DFT results

Within r2SCAN+rVV10, MnPt(110) on top of InGaSb2(100) [zincblende (110)] is found to have a shortest distance across of 2.59 Å and an interface dipole of 0.490 eV.
SmRh(110) on top of Te2O5(10-1), fit 3 was studied in r2SCAN+rVV10, where its shortest distance across equals 2.10 Å and its interface dipole equals -1.95 eV.
Within r2SCAN+rVV10, Pm-3n Nb3Te(110) on Pca21 ZrO2(110) is found to have a shortest distance across of 2.09 Å and an interface dipole of 0.978 eV.
Within r2SCAN+rVV10, ZrN(100) on top of tetragonal BaTiO3(100) is found to have a shortest distance across of 2.08 Å and an interface dipole of -2.14 eV.